DFT results

| Compound | Symmetry | System | Functional | Remark | Result |
|---|---|---|---|---|---|
| bare Ru(0001) | - | reaction RuO4 → RuO3* + O* at a full inhibitor layer of 2,2,6,6-tetramethyl-3,5-heptanedione (enol) (bound by Hthd → C11H19O2* + ½ H2; 1.9 per nm²), 1.57 nm² cell, gas at 10 Pa | transition-state theory on r2SCAN+rVV10 | not checked against measurements; from a constrained structure, not a true saddle; other bonds change too; the inhibitors move aside, over an unknown barrier; the top may be a constrained point on the way into the layer; with estimated vibrations | common logarithm of the rate coefficient for the reverse process (per second) at 250 °C -34.9 |
| gas-phase dissociation ZrMeF3 → ZrMeF2 + F | - | - | ωB97M-V//ωB97X-D3(BJ) | not checked against measurements | bond dissociation energy D_0 6.86 eV |
| a (001) superlattice of rutile TiO2 and SnO2 | - | 1 and 1 cation planes in turn, stress-free | DFT (LDA) | not checked against measurements | total energy minus that of 0.5 rutile TiO₂ and 0.5 rutile SnO₂ combined 59.0 meV per formula unit |
| a-InGaZnO (In:Ga:Zn = 2:1:1) | - | 10 non-hydroxyl O atoms (those within 4 Å of the defect) at interstitial H (charge +1; as a hydroxyl; nearest metals In at 2.5 Å, Ga at 2.7 Å, In at 2.7 Å, In at 2.8 Å and In at 3.1 Å) | DFT (r2SCAN) | not checked against measurements; a learned potential made the glass; without the cell's charged background, about 0.2 eV higher per unit of positive charge | average initial-state O 1s core-level binding energy shift relative to the same atoms in the defect-free structure 0.11 eV |
| a-InGaZnO (In:Ga:Zn = 1:3:2) | - | Ga atom (neighbours O at 1.85, 1.88, 1.90, 2.00 and 2.25 Å; nearest metal Zn at 2.88 Å; 3.88 Å from the defect) at an O vacancy (charge +1; the missing O was bonded to 3 Ga; nearest metals Ga at 1.7 Å, Ga at 1.9 Å, Ga at 2.2 Å, Ga at 3.4 Å and Ga at 3.5 Å) | LAK on r2SCAN geometries | a learned potential made the glass; this form is never the stable one in HSE06 | s-channel spin population in the atom's projector augmented-wave sphere 0.001 electrons; p-orbital spin population in the atom's PAW sphere 0.001 electrons; local d spin magnetization in the PAW sphere 0.000 electrons |
| clean TiN(100) slab | - | C atom (bonded to H and 2 C, and to Ti of the surface) of intact adsorbed (benzene)(1,3-cyclohexadiene)ruthenium, coverage = 0.86/nm2 | r2SCAN on r2SCAN+rVV10 geometries | partly dissociated, with a bond stretched by over 18% | ground-state Bader charge of C -0.15 e; net Bader charge of the core-ionized carbon atom, core-hole charge included -1.32 e; gain in QTAIM electron population of the adsorbate due to the core hole (exaggerates the charge transfer) 0.84 |
| neutral As atom interacting with a neutral Y atom in vacuum | - | putative electronic ground state | scalar-relativistic r2SCAN | - | HOMO level at 1.3 Å separation -3.37 eV; HOMO level at 1.4 Å separation -2.96 eV; HOMO level at 1.5 Å separation -3.30 eV; HOMO level at 1.6 Å separation -3.68 eV; HOMO level at 1.8 Å separation -3.70 eV; HOMO level at 2 Å separation -3.86 eV |
| chlorine-passivated Si₀.₅Ge₀.₅(100)-2×1 surface with a single Cl bonded to every dimer atom | - | etch step (*Ge)SiCl3 → *GeCl + SiCl2(g) (SiCl2 leaving; once the site has reacted with 2 HCl), 1.22 nm² cell, at the silicon atom that initially has bonds of 2.03, 2.03 and 2.04 Å to chlorine and 2.43 Å to germanium and loses the 2.03 and 2.43 Å bonds | r2SCAN+rVV10 | includes the strain of a crowded layer; may include the relief of strain in an etched pit; one random arrangement of the alloy | zero-point correction to the reaction energy (to the separated products) -0.07 eV |
| H at the bcc Mo Σ3(110) twist grain boundary | - | 1 solute atom per 0.84 nm² | DFT (r2SCAN) | not checked against measurements | solute segregation energy at the fracture surface, lowest-energy site of both surfaces, relative to an interstitial site in bulk Mo (negative means attraction to the surface) -1.39 eV |
| 4H-SiC | P63mc | interstitial N, in its lowest form at each charge | hybrid DFT (HSE06) | not checked against measurements | defect relaxation volume in charge state +1 at E_F = E_VBM 10.3 Å^3; relaxation volume for q = +1, E_F at the CBM 10.7 Å^3; formation energy shift per percent of tensile biaxial (001) strain, q = +1, at E_F = E_V -321 meV/%; dE_f/dε for uniaxial stress ∥ [100] (ε > 0 in tension, q = +1, E_F = E_VBM, min. over orientations) -171 meV/%; maximum strain derivative of the defect formation energy over orientations, uniaxial tension along [100], charge state +1, Fermi level at the VBM -38 meV/% |
| free-standing (001) slab of tetragonal (P42/nmc) Hf₀.₅Zr₀.₅O₂ with 6 cation layers | - | indexed on a 3.6 × 3.6 × 5.2 Å cell, Hf and Zr in alternate planes, with 1 × (3 O replaced by 2 N) on each face per 26 Å² cell | r2SCAN+rVV10 | not checked against measurements; the film left that phase as it relaxed, and what it became depends on the search | excess stress per surface in the direction of the 5.06 Å cell edge (positive values tensile) -1.19 N/m; surface excess stress per side of the slab, at right angles to the 5.06 Å cell axis (negative if compressive) -1.07 N/m; magnitude of the excess shear stress per face along the 5.06 Å cell edge 4.60 N/m |
| the gas-phase dissociative ionization e⁻ + MnOF → MnF⁺ + O + 2 e⁻ | - | - | ωB97M-V//ωB97X-D3(BJ) | not checked against measurements; spin-contaminated | minimum energy thermochemically required for the reaction at 0 K 11.96 eV |
| Pca2_1 ZrO₂:(Gd,Si) with 12.5% Gd and 6.25% Si on the cation sublattice and 3.12% charge-compensating V_O on the O sublattice | - | zero pressure, single Zr₂₆Gd₄Si₂O₆₂ SQS realization, uniform (no nucleation or domain walls) switching through the tetragonal phase | r2SCAN+rVV10 | not checked against measurements; the polar phase is strongly distorted; the tetragonal structure is distorted; the reversed state isn't stable | E_b to reach the tetragonal phase 0.8 meV per formula unit |
| the reaction HCO* → CO* + H* on Si-terminated tetragonal MoSi2(112) | - | - | RPBE//rev-vdW-DF2 | not checked against measurements | Δ_rE for separately adsorbed species -0.02 eV |
| H-terminated Si(100)-(2×1) (one H per dimer atom) | - | band of the bend of SiH bonded to Ru and three Si (the lower in wavenumber of 2 such; one mode per cell) at the reacting site after the step Si-H* + RuCp2 → Si-Ru(C5H5)* + CpH, computational cell 1.2 nm² in area | DFT (PBEsol) | the product may have lower forms | ν̃_harm 548 1/cm |
| Si-terminated bare CoSi₂(111) surface (outermost trilayer Si-Co-Si) | - | surface Co atom (bonded to 2 H and 7 Si; 0.3 Å below the adsorbate-free surface's top heavy atom) beside reacted H2 (split into 2 × H (on Co and Si)), coverage = 0.91/nm2 | PBEsol ΔSCF on r2SCAN+rVV10 geometries | its lab check passed, but had no case like this; its calibration, in a metal, may not carry over; other products may be lower | Co 2p3/2 core-level binding energy (CLBE, Fermi-level reference, aligned to one measured peak) 778.68 eV |